Compound & Space group & System & Functional & Remark & Result \\
\hline
TiCl2 & R3m & sheet, 1 layer & r²SCAN+rVV10 & - & cleavage energy E_cl 0.27 J m⁻² \\
Cu2HfSe3 & P2_1/m, no. 11 & neutral Cu-on-Hf antisite, 24 atoms/cell & SCAN0 & doubtful: a missing or small moment may come from starting with too little spin, or none & theoretical largest gap near E_F 0.872 eV; theoretical HOMO-LUMO energy gap ΔE_HL 0.000 eV; net μ_spin per cell 0.000 μ_B; highest spin magnetic moment among all atomic sites 0.000 μ_B \\
Ge9C & Imm2, no. 44 & (100) surface plane, t_film = 7.7 Å & vdW-DF2 & doubtful: the gap is so narrow that the bands may be crossed or inverted & theoretical bandgap energy 0.04 eV \\
ZrCoSi & Pnma & - & rev-vdW-DF2 & - & DOS near E_F (about ±0.4 eV) 0.709 states/eV per atom \\
Zr2Ga & P6_3/mmc, no. 194 & neutral vacant Ga site, 36-atom simulation cell, Ga-rich chemical potentials & r²SCAN+SOC & doubtful: it includes the strain energy of another functional's geometry & defect formation enthalpy ΔH_f 3.69 eV \\
CaMnCl6 & - & neutral Mn-on-Cl antisite in a sheet, 32-atom cell & HSE & doubtful: a label or description may not fit the structure that was computed & theoretical largest gap near E_F 1.272 eV; theoretical HOMO-LUMO energy gap ΔE_HL 1.272 eV; net μ_spin per cell 20 μ_B; highest spin magnetic moment among all atomic sites 4.265 μ_B \\
CuZnAs & P-3m1 & (0001) surface, 7.2 Å film & MVS & - & DOS near E_F (about ±0.2 eV) 0.429 states/eV per atom \\
LuBiO4 & C2/c, no. 15 & (010) surface plane, t_film = 5.5 Å & HSE & - & average nearest-neighbor distance 2.017 Å; separation of the film's two opposite outermost atomic planes 4.747 Å; closest atom–atom distance 1.984 Å \\
Pd5Au2Zn2 & C2/m, no. 12 & - & HISS & - & DOS near E_F (about ±0.2 eV) 0.244 states/eV per atom \\
Sr2GeO4 & P21/c & - & HSE & - & formation energy per atom -2.62 eV atom⁻¹ \\
Hf5Rh4Zn & P4/mmm, no. 123 & (101) surface plane, t_film = 12.9 Å & HSE & doubtful: it includes the strain energy of another functional's geometry & surface formation energy 2.21 J m⁻² \\
barium hafnium sulfide & Cmcm, no. 63 & neutral Hf interstitial, vs. pure elements, 30 atoms/cell & GGA-PBEsol & - & defect formation enthalpy ΔH_f -0.58 eV \\
MgPd2As & Pnma, no. 62 & (001) surface plane, t_film = 5.6 Å & r²SCAN & - & surface formation energy 1.03 J m⁻² \\
Ba2SbSnP & P2_1/m, no. 11 & (010) surface plane, t_film = 4.6 Å & HSE & - & CBM depth below vacuum 3.09 eV \\
GaAlSb2 & Pca21 & (100) surface, 15.0 Å film & MVS & - & valence band maximum below the vacuum level 5.11 eV \\
HfTaS2Se2 & Cm & sheet, 1 layer & HSE06+D3(BJ) & doubtful & WF 4.91 eV \\
Ba2HgSbBi & Cmc2_1, no. 36 & (100) surface plane, t_film = 7.4 Å & HISS & - & CBM depth below vacuum 2.69 eV \\
SrPd4Bi2 & P4_2/mnm, no. 136 & (100) surface plane, t_film = 12.3 Å & BEEF-vdW & doubtful: it includes the strain energy of another functional's geometry & surface formation energy 0.61 J m⁻² \\
SrCu2B2O6 & I4/mcm & Al substituting for B, 1 in 8 & N12 & not the ground state & theoretical HOMO-LUMO energy gap ΔE_HL 0.000 eV \\
MoVS3Se & P1, no. 1 & - & TASK & - & DOS near E_F (about ±0.4 eV) 0.458 states/eV per atom \\
ordered Hf0.5Ti0.5S0.5Se1.5 & C2/m, no. 12 & atomically thin sheet, 2 layers thick & r²SCAN+D3(BJ) & - & average nearest-neighbor distance 2.522 Å; thickness between the outermost atoms 9.358 Å; mean layer spacing 6.131 Å \\
ScRu4Sn6 & I-42m, no. 121 & (001) surface plane, t_film = 9.8 Å & r²SCAN+D3(BJ) & - & WF 4.78 eV \\
Sr4Hf3TiO11 & Pm & - & SevenNet-0 (machine-learned potential) & - & energy relative to the composition-weighted average of Sr4Ti4O11 and Sr4Hf4O11 in their Pmm2 forms -9.969 meV per atom \\
Sc2HfNiCu2Al3 & Amm2, no. 38 & - & GGA-PBEsol & - & DOS near E_F (about ±0.2 eV) 0.505 states/eV per atom; G_H 58.41 GPa; Young's modulus E in the Hill approximation 150.8 GPa; Poisson's ratio (Voigt–Reuss–Hill average) 0.291; speed of sound (longitudinal, polycrystalline) 5.638 km s⁻¹; transverse elastic wave velocity in the polycrystal 3.059 km s⁻¹ \\